Computed values

At the PBEsol+D3(BJ) level, an atomically thin sheet of Bi4HgSnTe8 (remark: doubtful) shows an EA of 5.10 eV.

At the PBE level, Sn4Se3S in #221 shows a cell volume per atom of 27.1 A^3/atom.